First-principles data

[DFT-PBEsol] molybdenum on the Sc sublattice at the Σ5 (310)[001] symmetric tilt grain boundary in L1₂-ordered Al3Sc, areal solute density 0.95 atoms/nm² (remark: not checked against measurements): segregation energy at the most favorable site relative to the corresponding bulk Al3Sc site, negative if segregating = -0.70 eV